| Compound | Case | Functional | Remark | Maximum recoil energy Er,max of Si slab atoms [eV] | Maximum recoil energy Er,max of O slab atoms [eV] | Maximum recoil energy Er,max of H slab atoms [eV] |
|---|---|---|---|---|---|---|
| Si(100)-(2×1) in the aligned arrangement of OH and H, one of each per dimer, the OH all on the same side of the row | one impact of a neutral 25 eV Ar atom, incidence along the normal, b = 0.97 Å to H at height 2.0 Å above the top and b = 0.73 Å to O at height 1.5 Å above the top, aimed 0.1 Å from the highest Si atom, slab at 0 K | r²SCAN molecular dynamics | the total energy wasn't well conserved; one trajectory, not a mean | 4.13 | 11.64 | 1.37 |